| crystal | space group | case | method | cell volume per atom [Å3/atom] |
|---|---|---|---|---|
| monoclinic CoFeK2Se4 | #5 | +1.2% (001) biaxial strain | DFT (PBE) | 28.0 |